Simulation summary

With HSEsol, we obtain for the (100) face of GaAs (gallium monoarsenide) (P42/mnm) (6.9 Å slab) a calculated smallest valence-to-conduction band gap at the same k-point of 1.666 eV. As measured, bulk GaAs (F-43m) has a band gap of 1.42 eV (300 K, bulk).
With HSEsol, we obtain for BeTlCl3 (C2/m) a calculated smallest valence-to-conduction band gap at the same k-point of 5.265 eV.
Calculations on Ca2PbBr6 (P-31m) with hybrid DFT (HSE06) yield a calculated smallest valence-to-conduction band gap at the same k-point of 4.649 eV.
Calculations on the Cd2SSe (100) surface (Pmmn) (7.8 Å slab) with N12-SX yield a calculated smallest valence-to-conduction band gap at the same k-point of 0.977 eV.